crystal	symmetry	case	theory	remark	result
BiAs7S12	Pm	-	N12	doubtful	hole mass (harmonic mean over directions) 1.775 m_e
Sc6WO12	R-3	under 1.5 GPa	LAK	-	hole mass (harmonic mean over directions) 1.175 m_e
Cd5BeS3Te3	Cm	biaxial ε∥ = -2.4%, (001) plane	r²SCAN	-	hole mass (harmonic mean over directions) 0.348 m_e; energy relative to the unstrained cell 7.341 meV/atom; mean in-plane stress, positive in tension -1.715 GPa
CTe2	P42/mnm	-	LDA	-	hole mass (harmonic mean over directions) 0.554 m_e
orthorhombic L-cysteine (C3H7NO2S)	-	-	HSE12s	doubtful	hole mass (harmonic mean over directions) 9.180 m_e
C8H6IN	P-1	-	optB88-vdW	-	hole mass (harmonic mean over directions) 1.856 m_e
anticotunnite Li2O	-	+3% equibiaxial strain in (100), other strain components zero	GLLB-SC	-	hole mass (harmonic mean over directions) 2.332 m_e
Zn2Sc3AlO8	R-3m	in the Zn2Ga3AlO8 lattice	LDA	-	hole mass (harmonic mean over directions) 0.915 m_e
BaLi2GeS4	P-42c	-	LDA	-	hole mass (harmonic mean over directions) 0.988 m_e
Al7N2P5	I-4m2	in the Ga7N2P5 lattice	SG4	-	hole mass (harmonic mean over directions) 0.357 m_e
BaSrCl4	P4/mmm	+2.4% biaxial strain in the (110) plane	mBJ	-	hole mass (harmonic mean over directions) 1.422 m_e
CaTl2Se2O8	R-3m	in the SrTl2Se2O8 lattice	LAK	-	hole mass (harmonic mean over directions) 2.080 m_e